Compound & Symmetry & Case & Theory & Remark & Result \\
\hline
SnO(10-10) surface & R3, no. 146 & - & r2SCAN+rVV10 & - & surface energy per unit area 0.56 J m-2 \\
CaCu$_{2}$Al(01-15) surface & R-3m, no. 166 & - & r²SCAN & - & work function Φ 3.07 eV \\
HfOsTe & F-43m, no. 216 & - & r2SCAN+rVV10 & - & magnetization M 0.00 μB per atom \\
Li$_{3}$Be$_{3}$As$_{2}$P & P4/nmm, no. 129 & - & r²SCAN & - & magnetization M 0.00 μB per atom \\
Ni2ThSe4 & I41/a & - & r²SCAN & - & cell volume per atom 21.5 Å^3/atom \\
Cs2K4Pd3C6 & C2221 & - & HSE06 & - & calculated E$_{g}$ 2.35 eV \\
Zn9Ga4Te11 & Pm & (31-1) surface & r2SCAN+rVV10 & - & surface energy per unit area 0.46 J m-2 \\
PbBiTe$_{2}$I(001) surface & P2$_{1}$/m, no. 11 & - & r2SCAN+rVV10 & - & IP 5.67 eV \\
ZrNbSi$_{2}$P$_{5}$ & R3m, no. 160 & - & r2SCAN+D4 & the magnetic order is undecided & magnetization M 0.05 μB per atom \\
Ti4ZnSi2B4 & Cmmm & - & r²SCAN & - & calculated E$_{g}$ 0.00 eV \\
KNaNi$_{2}$O$_{4}$ & P2$_{1}$/c, no. 14 & - & r2SCAN+U & - & heat of formation -1.27 eV/atom \\
Zr$_{2}$BeGeTe & P-6m2, no. 187 & - & r2SCAN+rVV10 & - & density 6.96 g/cm^3; decomposition energy (negative if stable) -26 meV atom⁻¹; cohesive energy E$_{c}$ 5.38 eV/atom; DOS(E$_{F}$) 0.20 per eV per atom \\
Ba2La2Ga9Al3Th2N18 & P1 & (1-10) surface & GGA-PBEsol & - & surface energy per unit area 1.19 J m-2 \\
kesterite ZnCu$_{2}$GeS$_{4}$ & I$\bar{4}$, No. 82 & - & r2SCAN's bands fitted to HSE06's (with spin-orbit coupling) & - & E$_{g}$ used (HSE06+SOC, < 0 for band overlap) 2.00 eV \\
HfTiO$_{4}$(100) surface & Pbcn, no. 60 & - & r²SCAN & - & surface energy per unit area 1.29 J m-2 \\
BaMg$_{4}$SnSb$_{2}$ & R-3m, no. 166 & temperature: 900, bands: hse06, carriers: electrons, doping: 19 & strained cells' stresses (r2SCAN) & - & longitudinal modulus used as AMSET input 82 GPa \\